Simulation summary

| Crystal | Case | Theory | Remark | Result |
|---|---|---|---|---|
| MoS2 monolayer with 8.6 added O atoms/nm² | recoil ejection of SO from the surface, kick along the outward normal to the group SO as a whole, which has 2 S-O bonds to the surface and whose S lies 3.25 Å below the highest atom, 1.40 nm² cell at 0 K | PBEsol on r2SCAN geometries | not checked against measurements | rigid separation energy of neutral SO from the surface (no atoms relaxed) 4.70 eV |
| initially clean asymmetric-dimer Si(100)-p(2×2) with H added to a coverage of 10.2 × 10¹⁴ atoms/cm² | recoil ejection of H from the surface, kick along the outward normal to the H atom, which has 1 H-Si bond to the surface and is outermost, 1.18 nm² cell at 0 K | DFT (r2SCAN) | this method missed its lab check on differences between elements' cohesive energies | unrelaxed binding energy of H (cost of removal as a neutral atom, all atoms fixed) 3.50 eV |
| initially bare W(110), then modified (added F: 3.5 per nm²) | recoil ejection of WF from the surface, kick along the outward normal to the group WF as a whole with ligands that it shared with its neighbours, which has 10 W-W and 1 F-W bonds to the surface and whose W lies 1.57 Å below the highest atom, 0.85 nm² cell at 0 K | r2SCAN+rVV10 on r2SCAN geometries | the same calculation in r2SCAN missed its lab check on differences between elements' cohesive energies | rigid separation energy of neutral WF from the surface (no atoms relaxed) 11.04 eV |
| pristine TiN(100) after an uptake of 5.6 H atoms nm⁻² | recoil ejection of TiH from the surface, kick along the outward normal to the group TiH as a whole, which has 4 Ti-N and 1 Ti-H bonds to the surface and whose Ti lies 2.19 Å below the highest atom, 0.71 nm² cell at 0 K | RPBE on r2SCAN geometries | not checked against measurements | rigid separation energy of neutral TiH from the surface (no atoms relaxed) 7.16 eV |
| (111)-oriented copper with 18.2 × 10¹⁴ hydrogen atoms/cm² added to its bare surface | recoil ejection of CuH from the surface, kick along the outward normal to the group CuH as a whole with ligands that it shared with its neighbours, which has 9 Cu-Cu, 2 Cu-H and 2 H-Cu bonds to the surface and whose Cu lies 0.85 Å below the highest atom, 0.66 nm² cell at 0 K | r2SCAN+rVV10 on r2SCAN geometries | the same calculation in r2SCAN missed its lab check on differences between elements' cohesive energies | rigid separation energy of neutral CuH from the surface (no atoms relaxed) 5.16 eV |
| bare Fe(100) slab | recoil ejection of Fe from the surface, kick along the outward normal to the Fe atom, which has 9 Fe-Fe bonds to the surface and is outermost, 0.65 nm² cell at 0 K | PBEsol on r2SCAN geometries | the same calculation in r2SCAN missed its lab check on differences between elements' cohesive energies | unrelaxed binding energy of Fe (cost of removal as a neutral atom, all atoms fixed) 6.18 eV |
| Br-for-OH exchanged (0.9 nm⁻²) reconstructed amorphous Al2O3 with OH | recoil ejection of Br from the surface, kick along the outward normal to the Br atom, which has 1 Br-Al bond to the surface and lies 0.55 Å below the highest atom, 1.11 nm² cell at 0 K | DFT (r2SCAN) | not checked against measurements; a learned potential made the glass | unrelaxed binding energy of Br (cost of removal as a neutral atom, all atoms fixed) 5.05 eV |
| amorphous SiO2 with 2.1 OSiMe3 and 2.1 OH per nm² | recoil ejection of OH from the surface, kick along the outward normal to the group OH as a whole, which has 1 O-Si bond to the surface and whose O lies 4.09 Å below the highest atom, 1.45 nm² cell at 0 K | PBEsol on r2SCAN geometries | not checked against measurements; a learned potential made the glass | rigid separation energy of neutral OH from the surface (no atoms relaxed) 6.37 eV |